Calculated properties

crystal, space group, method, calculated minimum direct band gap [eV]
C14H4Te12, P-1, HSE06+D3(BJ), 1.073
C12H10Cl2ZnN2O4, P-1, evGW0@r²SCAN, 6.008